Q: What does r²SCAN give for a neutral silver-on-gold antisite defect (10-fold site) in Ag2Au7In2 [#12] (periodic cell with 33 atoms)?
A: The mean outward shift of the defect site's first shell of neighbours is -0.003 Å and the largest shift of a host atom is 0.053 Å.

Q: What does r²SCAN+D3(BJ) give for the neutral selenium vacancy (site 5 of 7) in ordered Hf0.75Zr0.25Se1.75Te0.25 [#156] (periodic cell with 36 atoms)?
A: The mean outward shift of the defect site's first shell of neighbours is 0.342 Å and the largest shift of a host atom is 0.366 Å.

Task: estimate the r²SCAN result for a neutral Si-on-Ge antisite in Sn2GeSi [I-42d] (32-atom cell).
Answer: mean outward shift of the defect site's first shell of neighbours -0.030 Å and largest shift of a host atom 0.030 Å

Q: What does r²SCAN give for the neutral indium vacancy (site 2 of 2) in ordered In0.5Al0.5N [#31] (periodic cell with 32 atoms)?
A: The mean outward shift of the defect site's first shell of neighbours is 0.140 Å and the largest shift of a host atom is 0.153 Å.

Q: What does r²SCAN give for the neutral tungsten vacancy (site 5 of 5) in CrN6W5 [#156] (periodic cell with 48 atoms)?
A: The mean outward shift of the defect site's first shell of neighbours is 0.037 Å and the largest shift of a host atom is 0.250 Å.

Q: What does r²SCAN give for a neutral Sb-on-P antisite (site 3 of 4) in In8P4As3Sb [P3m1] (48-atom cell)?
A: The mean outward shift of the defect site's first shell of neighbours is 0.198 Å and the largest shift of a host atom is 0.205 Å.

Q: What does GGA-PBEsol give for the neutral oxygen vacancy (next to 1 Cr and 3 Fe) in CrFe2O5 [#15] (periodic cell with 48 atoms)?
A: The mean outward shift of the defect site's first shell of neighbours is -0.024 Å and the largest shift of a host atom is 0.104 Å.

Q: What does r²SCAN give for a neutral Zn vacancy (next to 4 Se) in Zn4Se3Te [Amm2] (32-atom cell)?
A: The mean outward shift of the defect site's first shell of neighbours is -0.042 Å and the largest shift of a host atom is 0.145 Å.